r2SCAN meta-GGA gives NASICON-type CsZP a formation energy of -2.97 eV/atom.
r2SCAN+rVV10 gives a (101̄2) slab of Cr₃Ta₂Si (P6₃/mmc, hexagonal) (no spin) a surface energy of 3.84 J/m2.
r2SCAN+rVV10, without spin-orbit coupling, at 300 K gives Zn₂CdTe₃ (Cc, monoclinic) a density-of-states mass of the electrons of 0.11 mₑ and a density-of-states mass of the holes of 1.35 mₑ.
HSE06 hybrid DFT gives Ca2Mg2P3 (C2/m) a calculated band gap of 1.18 eV.
HSE06 hybrid DFT predicts that trigonal zirconium(IV) molybdate (P3̄1c, trigonal) has a calculated least direct gap of 4.62 eV.
r2SCAN meta-GGA gives Pd13Si2 (P-1) a density of 10.84 g/cm³, an energy above competing phases of 33 meV/atom, a cohesive energy of 4.47 eV/atom and a states at Fermi level of 0.53 per eV per atom.
r2SCAN+rVV10 gives Bi₂SnCs₂ (C2/m, monoclinic) a volume of 42.8 Å³/atom.
r2SCAN meta-GGA gives a (021) slab of Ga₃Pd₄Ca₂ (Cmce, orthorhombic) a surface energy of 1.07 J/m2.
r2SCAN meta-GGA gives Pt₈La₃Sr (R3m, rhombohedral) a shear modulus of 59 GPa and a Young's modulus of 156 GPa.
r2SCAN meta-GGA predicts that U₂O₅ (uranium(V) oxide) (C2/c, monoclinic) has a formation energy of -3.52 eV/atom.
r2SCAN+rVV10 gives SnBaNa (Imm2, orthorhombic) a density of 4.48 g/cm³, an energy above competing phases of 33 meV/atom and a cohesive energy of 2.82 eV/atom.
r2SCAN meta-GGA predicts that Sc12Co6Te (Im-3) has a bulk modulus of 77 GPa.
r2SCAN meta-GGA predicts that TiSc₂N (Immm, orthorhombic) has a volume of 17.0 Å³/atom.
r2SCAN meta-GGA gives a (010) slab of Zn₂Ir₂B (Cmcm, orthorhombic) a surface energy of 1.39 J/m2.
r2SCAN meta-GGA predicts that Y₄N₂Se₂S (C2/m, monoclinic) has a volume of 22.3 Å³/atom.
r2SCAN+U predicts that V₄MgO₈ (Imm2, orthorhombic) has a shear modulus of 60 GPa and a Young's modulus of 156 GPa.